{"compound": "La8SnSb3Te4", "space_group": "R-3m", "system": "neutral Sb-on-Te antisite (site 1 of 2), 32-atom cell, from the pure elements", "method": "r²SCAN", "formation energy E_f [eV]": 0.69}
{"compound": "PbMn2Br6", "space_group": "#12", "system": "two-dimensional crystal, layer number N = 1", "method": "LDA", "magnetization M [μ_B/atom]": 1.11}
{"compound": "GaGe2Sb", "space_group": "I-42d", "system": "(110) surface, 10.4 Å film", "method": "r²SCAN", "surface formation energy [J/m²]": 0.80}
{"compound": "BaCa2Zn2Ga2", "space_group": "R-3m", "method": "PET-MAD-S 1.6 (machine-learned potential)", "lowest optical-branch frequency at the BZ center (negative for an imaginary mode) [1/cm]": 57.28}
{"compound": "(001) Mg8PdAu2 surface", "space_group": "#71", "system": "slab thickness = 18.7 Å", "method": "r2SCAN+SOC", "DOS within ~0.2 eV of E_F [states/eV per atom]": 0.380}
{"compound": "(010) ZnSnAsSb surface", "space_group": "#9", "system": "slab thickness = 4.3 Å", "method": "HSE06", "surface formation energy [J/m²]": 0.45}
{"compound": "In3GaPSb3", "space_group": "#1", "system": "silicon replacing phosphorus, 1 of 4 replaced", "method": "LDA", "remark": "doubtful", "substitution energy [eV]": 1.08}
{"compound": "RbAu2PSe4", "space_group": "I222", "system": "(010) surface, 12.0 Å film", "method": "GAM", "CBM depth below vacuum [eV]": 3.39}
{"compound": "Cu2Sb-type MnAlGe", "space_group": "P4/nmm", "system": "Ga substituting for Al, 1 in 8", "method": "rSCAN", "DOS within ~0.4 eV of E_F [states/eV per atom]": 0.362, "spin polarization around the Fermi energy [%]": 29.13, "cell spin magnetic moment [Bohr magnetons]": 19.08, "maximum site-projected spin moment [Bohr magnetons]": 2.636}
{"compound": "CrPdPt3", "space_group": "#8", "method": "PET-OMat-S (machine-learned potential)", "incompressibility [GPa]": 153}
{"compound": "TaSnS3Se", "space_group": "#156", "system": "neutral selenium-site vacancy, 24-atom supercell", "method": "HSE06+D3(BJ)", "DOS within ~0.4 eV of E_F [states/eV per atom]": 0.122}
{"compound": "Mg3In2Ga", "system": "(010) film, about 14 Å thick ({110} on the underlying tetragonal axes), with Al for the outermost Ga", "method": "HSE06", "work function φ [eV]": 3.90}
{"compound": "wurtzite InP", "space_group": "P63mc", "system": "Ir substituting for In, 1 in 18", "method": "PBEsol", "calculated ε(lowest unoccupied) − ε(highest occupied) [eV]": 0.000}
{"compound": "SrMgGaGe2", "space_group": "#119", "method": "PBEsol", "unit-cell parameter a [Å]": 4.309, "cell parameter along the c axis [Å]": 11.83, "mass per unit volume [g/cm^3]": 4.944, "average nearest-neighbor distance ⟨d_NN⟩ [Å]": 2.804, "minimum distance between any two atoms [Å]": 2.645}
{"compound": "Ti2Cu3Al3", "space_group": "#47", "method": "HSE06", "DOS within ~0.4 eV of E_F [states/eV per atom]": 0.538}
{"compound": "Nb8Ru", "system": "(101) film, about 9 Å thick ({310} on the underlying cubic axes), with Ta for the outermost Nb", "method": "HSE06", "calculated VBM–CBM gap [eV]": 0.00}
{"compound": "Ca2Cu3ZnGe4", "space_group": "#115", "system": "neutral calcium-site vacancy, 30-site supercell, all Δμ = 0 relative to the elemental phases", "method": "PBEsol", "formation energy E_f [eV]": 3.52}
{"compound": "(001) CuPbAsO4 surface", "space_group": "#2", "system": "slab thickness = 15.0 Å", "method": "HISS+SOC", "calculated minimum direct energy gap [eV]": 3.087}
{"compound": "InScN2", "space_group": "#26", "system": "neutral indium-site vacancy, 32-site supercell, all Δμ = 0 relative to the elemental phases", "method": "LDA", "remark": "doubtful: it includes the strain energy of another functional's geometry", "formation energy E_f [eV]": 7.16}
{"compound": "In2Al2AsSb3", "space_group": "#6", "system": "neutral indium-site vacancy (next to 4 Sb), 32-atom supercell", "method": "OFR2", "cell spin magnetic moment [Bohr magnetons]": 0.999, "maximum site-projected spin moment [Bohr magnetons]": 0.166}
{"compound": "GaN", "system": "(110) film, about 8 Å thick, with In for the outermost Ga", "method": "LDA", "DOS within ~0.2 eV of E_F [states/eV per atom]": 0.137}
{"compound": "CsRbPbCd2Se4", "space_group": "Cm", "method": "PET-OMAD-S+D3(BJ) (machine-learned potential)", "VRH shear modulus G [GPa]": 16.22, "aggregate Young's modulus Y (VRH) [GPa]": 41.18, "Γ-point frequency of the computational cell's topmost phonon branch [1/cm]": 206.5, "Rb2PbCd2Se4–Cs2PbCd2Se4 mixing energy (C2/m endmembers as reference) [meV per atom]": 2.042, "Hill-averaged Poisson ratio": 0.269, "longitudinal wave velocity of the polycrystalline aggregate [km s⁻¹]": 2.903}
{"compound": "(010) CuInGa3 surface", "space_group": "#11", "system": "slab thickness = 3.9 Å", "method": "HSE06", "calculated VBM–CBM gap [eV]": 0.00}
{"compound": "ScGe3", "space_group": "#194", "method": "MVS", "calculated VBM–CBM gap [eV]": 0.00}
{"compound": "(010) HgGeSe surface", "space_group": "#11", "system": "slab thickness = 4.0 Å", "method": "HISS+SOC", "calculated minimum direct energy gap [eV]": 1.856}
{"compound": "Ba2Ti3Se8", "space_group": "C2/m", "method": "r²SCAN", "volume [Å³/atom]": 28.5}
{"compound": "Sn3TeSe8", "space_group": "#166", "method": "rVV10", "DOS within ~0.4 eV of E_F [states/eV per atom]": 0.336, "VRH shear modulus G [GPa]": 14.67, "aggregate Young's modulus Y (VRH) [GPa]": 37.92, "second-order elastic constant C11 [GPa]": 80.11, "second-order elastic constant C12 [GPa]": 27.14, "second-order elastic constant C13 [GPa]": 15.35}
{"compound": "In5NP2Sb2", "space_group": "Cm", "method": "HSE06", "calculated VBM–CBM gap [eV]": 0.00}
{"compound": "Cd2HgSeTe2", "space_group": "Cmc21", "system": "Ga substituting for Cd, 8.33% Ga", "method": "PBEsol", "calculated ε(lowest unoccupied) − ε(highest occupied) [eV]": 0.000}
{"compound": "RuSi4P4", "space_group": "#1", "system": "aluminum replacing silicon (site 2 of 4), 1 of 16 replaced", "method": "PBEsol", "substitution energy [eV]": 0.85}
{"compound": "(010) Y3Sc2InN6 surface", "space_group": "#65", "system": "slab thickness = 14.2 Å", "method": "LDA", "remark": "doubtful: it includes the strain energy of another functional's geometry", "surface formation energy [J/m²]": 1.35}
{"compound": "Ba2Nb5O9", "space_group": "#123", "method": "TM", "DOS within ~0.4 eV of E_F [states/eV per atom]": 0.195}